Computed values

- BaB2SnO6 (R-3): HSEsol calculated energy gap 5.59 eV
- InSbNi$_{2}$O$_{6}$ (R3, No. 146), -1% equibiaxial strain in (0001): PBE+U calculated energy gap 1.24 eV
- Ta3NbO10 (Pmm2): PBE calculated energy gap 1.79 eV
- In$_{2}$GaAl$_{3}$Sb$_{3}$As$_{3}$ (Cm, No. 8): PBEsol calculated energy gap 0.00 eV
- Ba$_{3}$Ti$_{2}$SnO$_{9}$ (Amm2, No. 38): HSEsol calculated energy gap 3.70 eV
- AlGaN2 (P3m1): GW (G0W0@PBE) calculated energy gap 3.84 eV
- zinc-blende GaAs (F-43m): GW (G0W0@PBE) calculated energy gap 0.98 eV; vs expt.: band gap = 1.43 eV (sphalerite, at Γ)
- GaBAsP (R3m, No. 160), uniaxial strain ∥ [1$\bar{1}$00]: +0.75%: HSE06@PBE calculated energy gap 1.35 eV